Calculated properties

| Formula | Symmetry | Functional | Result | experiment |
|---|---|---|---|---|
| orthorhombic CrSBr | Pmmn | r2SCAN+rVV10 | density 4.09 g cm⁻³; formation energy with respect to competing phases -3 meV per atom; E_coh per atom 3.84 eV atom⁻¹ | density 4.099 g/cm³ (single crystal, 294 K, X-ray density, single-crystal X-ray diffraction) |
| tetragonal CuOsKP2 | I-4m2 | r2SCAN | density 5.88 g cm⁻³; E_coh per atom 4.28 eV atom⁻¹; N(E_F) 0.533 per eV per atom | - |
| monoclinic V2ZnO6 | C2 | r2SCAN+rVV10 | density 3.21 g cm⁻³; E_coh per atom 5.50 eV atom⁻¹ | - |
| cubic AlCuK2H6 | Fm-3m | r2SCAN | density 2.66 g cm⁻³; formation energy with respect to competing phases 105 meV per atom; E_coh per atom 2.47 eV atom⁻¹; N(E_F) 0.06 per eV per atom | - |